DFT results

Task: estimate the revTPSS result for CdSnCl$_{6}$ (space group R$\bar{3}$).
Answer: calculated band gap 2.24 eV